Formula & Symmetry & Case & Functional & Remark & Result \\
\hline
WBa$_{3}$O$_{6}$ & #12 & conduction electrons & r2SCAN + SOC & - & absolute Seebeck coefficient S(T = 600 K) at doping level N = 1e+18 cm⁻³ -605 μV/K; absolute Seebeck coefficient S(T = 600 K) at doping level N = 1e+19 cm⁻³ -409 μV/K; absolute Seebeck coefficient S(T = 600 K) at doping level N = 1e+20 cm⁻³ -229 μV/K; absolute Seebeck coefficient S(T = 600 K) at doping level N = 1e+21 cm⁻³ -105 μV/K \\
pyrite-type NiP$_{2}$ & - & mobile holes (h⁺) & r2SCAN + SOC & The undoped crystal's own electrons and holes change the coefficient by 10 μV/K or more up to 10²⁰ per cm³ at 300 K, up to 10²⁰ at 600 K and up to 10²¹ at 900 K, and the second set's often at heavier doping and lower temperature too. Those values hang on the overlap, and on giving electrons and holes the same relaxation time. r2SCAN can close a real gap. HSE06 gives these bands no gap & absolute Seebeck coefficient S(T = 600 K) at doping level N = 1e+18 cm⁻³ 100 μV/K; absolute Seebeck coefficient S(T = 600 K) at doping level N = 1e+19 cm⁻³ 102 μV/K; absolute Seebeck coefficient S(T = 600 K) at doping level N = 1e+20 cm⁻³ 117 μV/K; absolute Seebeck coefficient S(T = 600 K) at doping level N = 1e+21 cm⁻³ 100 μV/K \\
PbIF & P4/nmm & holes & HSE06 + SOC & - & absolute Seebeck coefficient S(T = 600 K) at doping level N = 1e+18 cm⁻³ 665 μV/K; absolute Seebeck coefficient S(T = 600 K) at doping level N = 1e+19 cm⁻³ 469 μV/K; absolute Seebeck coefficient S(T = 600 K) at doping level N = 1e+20 cm⁻³ 286 μV/K; absolute Seebeck coefficient S(T = 600 K) at doping level N = 1e+21 cm⁻³ 150 μV/K \\
melilite-type Be$_{2}$Ho$_{2}$SiO$_{7}$ & - & mobile holes (h⁺) & r2SCAN + SOC & The holes are so heavy that they may hop rather than move in bands, which the calculation assumes & absolute Seebeck coefficient S(T = 600 K) at doping level N = 1e+18 cm⁻³ 850 μV/K; absolute Seebeck coefficient S(T = 600 K) at doping level N = 1e+19 cm⁻³ 652 μV/K; absolute Seebeck coefficient S(T = 600 K) at doping level N = 1e+20 cm⁻³ 454 μV/K; absolute Seebeck coefficient S(T = 600 K) at doping level N = 1e+21 cm⁻³ 257 μV/K \\
double perovskite ErNaCs$_{2}$Cl$_{6}$ & - & mobile holes (h⁺) & hybrid DFT (HSE06) & - & absolute Seebeck coefficient S(T = 600 K) at doping level N = 1e+18 cm⁻³ 801 μV/K; absolute Seebeck coefficient S(T = 600 K) at doping level N = 1e+19 cm⁻³ 603 μV/K; absolute Seebeck coefficient S(T = 600 K) at doping level N = 1e+20 cm⁻³ 404 μV/K; absolute Seebeck coefficient S(T = 600 K) at doping level N = 1e+21 cm⁻³ 206 μV/K \\
SnGe$_{3}$Te$_{4}$ & #160 & conduction electrons & r2SCAN + SOC & The undoped crystal's own electrons and holes change the coefficient by 10 μV/K or more up to 10¹⁸ per cm³ at 300 K, up to 10¹⁹ at 600 K and up to 10²⁰ at 900 K, and the second set's often at heavier doping and lower temperature too. Those values, of which some even have their sign reversed, hang on the gap, and on giving electrons and holes the same relaxation time. r2SCAN usually makes a gap too narrow. HSE06 gives these bands a gap of 0.17 eV & absolute Seebeck coefficient S(T = 600 K) at doping level N = 1e+18 cm⁻³ -18 μV/K; absolute Seebeck coefficient S(T = 600 K) at doping level N = 1e+19 cm⁻³ -236 μV/K; absolute Seebeck coefficient S(T = 600 K) at doping level N = 1e+20 cm⁻³ -177 μV/K; absolute Seebeck coefficient S(T = 600 K) at doping level N = 1e+21 cm⁻³ -109 μV/K \\
HgAgAsS$_{3}$ & #9 & mobile holes (h⁺) & r2SCAN + SOC & - & absolute Seebeck coefficient S(T = 600 K) at doping level N = 1e+18 cm⁻³ 715 μV/K; absolute Seebeck coefficient S(T = 600 K) at doping level N = 1e+19 cm⁻³ 517 μV/K; absolute Seebeck coefficient S(T = 600 K) at doping level N = 1e+20 cm⁻³ 322 μV/K; absolute Seebeck coefficient S(T = 600 K) at doping level N = 1e+21 cm⁻³ 143 μV/K \\
alpha-GaF$_{3}$ & - & conduction electrons & HSE06 + SOC & - & absolute Seebeck coefficient S(T = 600 K) at doping level N = 1e+18 cm⁻³ -494 μV/K; absolute Seebeck coefficient S(T = 600 K) at doping level N = 1e+19 cm⁻³ -299 μV/K; absolute Seebeck coefficient S(T = 600 K) at doping level N = 1e+20 cm⁻³ -124 μV/K \\